Computed values

crystal & system & method & remark & result \\
\hline
AlHMe2 adsorbed on bare Ru(0001) & undissociated, 0.99 molecules/nm² & r²SCAN+rVV10 & at best metastable, as a reacted form is lower in r2SCAN+rVV10 & adsorbate net charge from Bader analysis 0.43 e; work function change upon adsorption -0.84 eV \\
IrCl(CO) adsorbed on Ir(111) & - & rev-vdW-DF2 & - & q$_{ads}$ (Bader) -0.34 e; adsorption-induced work function shift Δφ for a surface area of 1.03 nm² per adsorbate -0.03 eV; harmonic ν$_{max}$ of the adsorbate 1801 cm-1 \\
OSiO adsorbed on Si-terminated IrSi(011) (axes b < a < c) & - & rev-vdW-DF2 & - & q$_{ads}$ (Bader) -1.08 e; adsorption-induced work function shift Δφ for a surface area of 1.57 nm² per adsorbate 0.27 eV; harmonic ν$_{max}$ of the adsorbate 740 cm-1 \\
amorphous SiO$_{2}$ with 2.1 OSiMe3 and 2.1 OH per nm², with adsorbed SiCl$_{4}$ & undissociated, 0.69 molecules/nm² & r²SCAN+rVV10 & one small patch, and a learned potential made the glass & adsorbate net charge from Bader analysis 0.01 e; vacuum level shift upon adsorption 0.09 eV \\